DFT results

Ru(PhEt)(chd) adsorbed on Ru(10-15), PhEt: ethylbenzene, chd: 1,3-cyclohexadiene; optB88-vdW//rev-vdW-DF2 (remark: the same calculation in rev-vdW-DF2 missed its lab check; a bond is so stretched that an adsorbate may be little more than its pieces; some starts fell apart, so it may be short-lived); adsorption energy E_ads (negative = bound) -5.38 eV; formation energy referenced to solid Ru and gas-phase CH4 and H2 9.43 eV
the aqueous cleavage of the Ga-P bond of GaCl2(H2O)-PH2 (a cluster model of GaP) by OH⁻, 3 further explicit waters, etchant at 1 mol/L, hydrolysis; LC-ωPBE-D3(BJ)/SMD//B3LYP-D4 (remark: this method missed its lab check; the change with temperature is unreliable; the metal has fewer neighbors than in many solids, so may react far more easily than its film; the metal may hold too few waters; ωB97M-V's barriers on metals are below measured ones); log₁₀(k_TST/s⁻¹) per bond (80 °C, [etchant] = 1 M) -3.7
PH3 adsorbed on a bare GaAs(110) slab, intact molecule, surface coverage 0.74 nm^-2; HSE06-D3//r²SCAN+rVV10 (remark: the same calculation in r2SCAN+rVV10 missed its lab check); adsorption energy (negative if bound) -0.96 eV
adsorbed PCl3 on hydroxylated anatase-TiO2(001), 4.7 terminal OH/nm², intact molecule, surface coverage 0.78 nm^-2; r²SCAN+rVV10 (remark: the real surface's reconstruction is left out); energy cost of deforming the surface to its adsorbed geometry 0.01 eV; deformation energy of the adsorbate 0.01 eV; adsorbate-surface interaction energy relative to the deformed fragments -0.56 eV; ΔEc,nl on adsorption (nonlocal dispersion term) -0.30 eV; change in zero-point energy upon adsorption 0.02 eV; highest normal-mode wavenumber of the adsorbate in the harmonic approximation 504 cm^-1